DFT results

tetragonal ordered Mg₀.₅Zn₀.₂₅Cd₀.₂₅S in I-4 by HSE06 (remark: doubtful: it includes the strain energy of another functional's geometry) => energy of mixing from MgZnS2 and MgCdS2 in the I-42d structure 3.699 meV/atom